Simulation summary

- amorphous indium gallium zinc oxide with an atomic ratio of In:Ga:Zn = 2:3:1, O atom (bonded to 1 In and 3 Ga; 3.94 Å from the defect) at interstitial H (charge -1; as H on metal; nearest metals Zn at 1.7 Å, Ga at 2.0 Å, In at 2.2 Å, In at 2.3 Å and Zn at 2.9 Å): DFT (r2SCAN) (remark: such values missed their lab check; a learned potential made the glass; usually not the lowest form at this charge) ¹⁷O C_Q 2.62 MHz, η$_Q$ 0.74
- hydroxylated bixbyite In2O3(111), with 3.4 bridging OH per nm², surface In atom (bonded to 5 O; 1.5 Å below the adsorbate-free surface's top heavy atom) beside the adsorbed product of the step O-GaMe2* + H2O → O-GaMe(OH)* + CH4 (earlier: GaMe3 binds at O-H and loses Me as CH4), coverage 0.56 per nm²: PBEsol ΔSCF on r2SCAN+rVV10 geometries (remark: its lab check passed, but had no case like this; its calibration, in a metal, may not carry over; the product may have lower forms) binding energy E$_b$ of the indium 3d5/2 level with respect to the vacuum level of the surface without adsorbates (calibrated to one measured line) 448.68 eV
- β-Si$_3$N$_4$(0001) with 6.0 × 10¹⁴ OH/cm² and 6.0 × 10¹⁴ NH/cm², etch step (*N)2(*NH)Si(OH) + HF(g) + NH3(g) → (*N)(*NH)SiF(OH) + *NH + NH3(g) (HF breaking the Si-N back bond (to *N), with NH3 as the proton's relay), 1.50 nm² cell: r2SCAN+rVV10 (remark: this method missed its lab check on barriers; a higher saddle may lie on the way; the saddle covers only a later part of the step; the surface is metastable, as it has a lower form) relative TS energy (separated reactants = 0) -0.11 eV
- hafnium(IV) silicate in I4$_1$/amd, iron at the hafnium position, charge 0, spin 3, about C1 symmetry, nucleus: O with 1 Si at 1.63 Å, 1 Fe at 2.11 Å and 1 Hf at 2.26 Å, 2.11 Å from the atom with the most spin: hybrid DFT (HSE06) (remark: the ground state is unsure; the sign means little, as η is near 1) ¹⁷O quadrupole coupling constant 3.32 MHz, quadrupolar asymmetry parameter η$_Q$ 0.99
- the reaction 1/2 Co2(CO)8(g) + 4 N2O(g) → Co(s) + 4 CO2(g) + 4 N2(g): RPBE//rev-vdW-DF2 (remark: this method missed its lab check, putting depositions too far uphill) electronic energy of reaction -11.16 eV, ΔG at 200 °C with each gas at 1 bar -13.48 eV, ΔG at 300 °C with each gas at 1 bar -13.93 eV, ΔG at 400 °C with each gas at 1 bar -14.39 eV
- amorphous InZnO_x (In/Zn = 1/2), Zn atom (bonded to 5 O; to 4 O without the defect; 3.92 Å from the defect) at an O vacancy (charge 0; the missing O was bonded to 1 In and 3 Zn; nearest metals Zn at 1.7 Å, Zn at 1.8 Å, In at 2.2 Å, Zn at 2.7 Å and In at 3.0 Å): DFT (r2SCAN) (remark: such values missed their lab check; a learned potential made the glass; it may ionize in a larger cell; includes a lasting rearrangement of the glass) ⁶⁷Zn C_Q 18.2 MHz, η$_Q$ 0.31
- clean Ge(001)-2×1 at an in-plane strain of −3.0%, neutral Te atom on Ge's site, 1.20 nm² cell: rev-vdW-DF2//r2SCAN+rVV10 (remark: r2SCAN+rVV10 missed its lab check; may include the trapping of the dopant's carrier) E$_{seg}$(9→2), negative = favourable -1.80 eV, layer-9-to-layer-3 segregation energy, beneath-dimer-row position, negative values favour segregation -1.27 eV, segregation energy from layer 9 to layer 4 (between dimer rows), negative if favorable -0.70 eV, segregation energy from the ninth to the sixth atomic layer, negative if favourable -0.29 eV
- Si_3≡Si• + O near the interface of SiO$_2$ on Si(001), with the SiO$_2$ nitrided, 1.4 Å into the Si from interface 1: HISS (remark: one site in one model; a lower structure may be missing; the passivant also bonds to other atoms; the defect moves or rebonds away from this site; the same calculation in HSE06 missed its lab check) energy of the +1/0 charge transition level above the valence-band maximum of silicon 0.45 eV, energy of the 0/-1 charge transition level above the valence-band maximum of silicon 0.81 eV
- alpha-cristobalite SiO$_2$ (101) surface, single silanol coverage 4.9 /nm², reaction O-ZnMe* + H → O-Zn* + CH4 (ligand's removal by a hydrogen atom; following O-H* + ZnMe2 → O-ZnMe* + CH4; the grafted Zn is bonded to one O of the surface), 1.63 nm² cell: transition-state theory on ωB97M-V//r2SCAN+rVV10 with a CCSD(T) cluster correction (remark: not checked against measurements) log10 of the gas-surface reaction rate in s⁻¹ per free site at a reactant gas pressure of 1 Torr and 100 °C -5.0, log10 of the gas-surface reaction rate in s⁻¹ per free site at a reactant gas pressure of 1 Torr and 200 °C -2.9, log10 of the gas-surface reaction rate in s⁻¹ per free site at a reactant gas pressure of 1 Torr and 300 °C -1.5, log10 of the gas-surface reaction rate in s⁻¹ per free site at a reactant gas pressure of 1 Torr and 400 °C -0.5
- the reaction MoBr4* → MoBr3* + Br* on Si-terminated tetragonal MoSi2(112) precovered with 6.5 Br per nm², 1.24 nm² cell: RPBE//rev-vdW-DF2 (remark: the layer has a lower arrangement that the search missed; the saddle has no imaginary mode on a rigid slab; the surface itself rearranges; the layer rearranges into a higher form than its reference, and a lower one may exist; getting through the layer probably has a higher barrier) saddle-point energy with respect to the gaseous reactant 4.31 eV
- SiH$_2$Cl$_2$ adsorbate on the Si-terminated (011) surface of IrSi (axis setting b < a < c) precovered with 7.6 Si atoms per nm², 1.57 nm² cell: r2SCAN+rVV10//rev-vdW-DF2 (remark: the same calculation in rev-vdW-DF2 missed its lab check on clean surfaces; an adsorbed state may be short-lived) E$_{ads}$ − E$_{ads}$(clean surface), positive if weaker 0.06 eV
- the gas-phase ligand exchange WOF4 + Al(CH3)2Cl → WOClF3 + Al(CH3)2F: collision-limit rate theory on ωB97M-V//ωB97X-D3(BJ) (remark: not checked against measurements; no saddle was found, and the real rate may be far lower; a second search found a slower path, over a saddle) upper bound on log₁₀(k$_∞$/k$_{coll}$) at 100 °C -0.2, upper bound on log₁₀(k$_∞$/k$_{coll}$) at 200 °C -0.2, upper bound on log₁₀(k$_∞$/k$_{coll}$) at 300 °C -0.2, upper bound on log₁₀(k$_∞$/k$_{coll}$) at 400 °C -0.2